Computed values

LDA gives Cs2BaSrAsSb in Pmm2 (remark: doubtful: it includes the strain energy of another functional's geometry) an energy of mixing from Cs2Sr2AsSb and Cs2Ba2AsSb in the P4mm structure of 8.722 meV/atom.